First-principles data

Within HSE06@PBE, AlGaAsP (Pm) (-3% axial strain in the [010] direction) is found to have a calculated minimum direct band gap of 1.880 eV.

GaInAl₂O₆ (R3) (biaxial ε∥ = +2%, (0001) plane) was studied in PBE+D2, where its calculated minimum direct band gap equals 2.705 eV.

10H-zinc monosulfide (biaxial ε∥ = +1%, (101̄0) plane) was studied in PBE+D3, where its calculated minimum direct band gap equals 1.876 eV. Measurements on unstrained ZnS (cubic, F-43m) find a band gap of 3.67 eV (298 K).

A sheet of MoTe2 was studied in r2SCAN+rVV10, where its calculated minimum direct band gap equals 1.169 eV.

Within DFT-HSE06, Y₄O₃S₃ (P2/m) is found to have a calculated minimum direct band gap of 1.740 eV.

ZnHgCdSe₃ (Cm) was studied in DFT-PBE (remark: doubtful: the gap is so narrow that the bands may be crossed or inverted), where its calculated minimum direct band gap equals 0.066 eV.

Al₃Ga₃As₅Sb (P3m1) was studied in DFT-HSE06, where its calculated minimum direct band gap equals 0.557 eV.

LiPF₆ (lithium hexafluorophosphate) (R3̄) was studied in HSE06@PBE, where its calculated minimum direct band gap equals 10.09 eV.

Within rSCAN, rutile-type iron difluoride (biaxial ε∥ = -1%, (001) plane) is found to have a calculated minimum direct band gap of 1.226 eV.

Within PBE0, CuAu-ordered Ga2AsSb (P-4m2) (+2.4% biaxial strain in the (001) plane, other dimensions held) (remark: doubtful: the run may have ended in a false, metastable or unconverged electronic or spin state) is found to have a calculated minimum direct band gap of 0.379 eV. Experiment gives unstrained GaAs0.5Sb0.5 (alloy, F-43m) a band gap of 0.81 eV.

HfSi2O6 (C222) (at 4 GPa) was studied in HSE06@PBE, where its calculated minimum direct band gap equals 6.978 eV.

NbTaLi₂O₆ (P4/mmm) was studied in DFT-PBE, where its calculated minimum direct band gap equals 2.158 eV.